* InGa3Se3S [P3m1, #156], (0001) plane strained biaxially by +0.75%: PBE+D3(BJ) cell volume per atom 25.1 Å3/atom
* SnGe2Si3N8 [Pm, #6], -2% [001] uniaxial strain: PBE+D3(BJ) strain energy E_s 3.284 meV atom⁻¹, stress along the uniaxial loading direction (positive for tension) -4.287 GPa